With r2SCAN meta-GGA, we obtain for a two-dimensional crystal of ordered Hf0.4Zr0.6S2 (+2.4% biaxial strain in its plane) (remark: without LO-TO splitting) a highest-frequency Γ mode without LO–TO splitting of 331 cm^-1.